DFT results

## ZrGeSeTe3 in Cmc21, sheet, 2 layers
r²SCAN+D3(BJ) results
cleavage energy: 0.38 J/m^2